Calculated properties

Q: What does HSE06 give for Tl2SrPuS4 in P2/m?
A: The computed band gap is 0.8 eV.

Q: What does r2SCAN give for Sr2RhPtIn4 in Amm2?
A: The absorption of a small sphere in water (400 to 700 nm) is 20 μm²/μm³ and the absorption of a small sphere in water (700 to 1350 nm) is 6.4 μm²/μm³.

Q: What does r2SCAN give for ScZrCu4Al2 in P4/mmm?
A: The colour CIELAB (L*) is 72, the colour CIELAB (a*) is 4, the colour CIELAB (b*) is 10 and the colour CIELAB (C*) is 11.

Task: estimate the r2SCAN result for Sr2LaPt9 in R-3m.
Answer: states at the Fermi level per eV per atom of its element (Sr 4d) 0.17, states at the Fermi level per eV per atom of its element (La 5d) 0.30, states at the Fermi level per eV per atom of its element (La 4f) 0.059 and states at the Fermi level per eV per atom of its element (Pt 5d) 0.60

Q: What does r2SCAN give for NiIrAs6 in C2/m?
A: The states at Fermi level with spin-orbit coupling is 0.38 per eV per atom.

Q: What does r2SCAN give for Tm10S19 in P42/n?
A: The elastic constant (C11) is 172 GPa, the elastic constant (C12) is 53.6 GPa, the elastic constant (C13) is 53.4 GPa, the elastic constant (C33) is 189 GPa, the elastic constant (C44) is 46.4 GPa and the elastic constant (C66) is 58.4 GPa.

Q: What does r2SCAN give for Lu2MgS4 in Fd-3m?
A: The bulk over shear modulus is 2.45, the longitudinal sound speed is 4.63 km/s, the transverse sound speed is 2.38 km/s, the mean sound speed is 2.67 km/s, the Debye temperature is 277 K and the minimum lattice thermal conductivity is 0.64 W/(m K).

Task: estimate the r2SCAN + SOC result for LiLuIn2F6 in Fm-3m.
Answer: valence spin splitting 0.00 meV, valence spin splitting coefficient α 0.00 eV Å, conduction spin splitting 0.00 meV and conduction spin splitting coefficient α 0.00 eV Å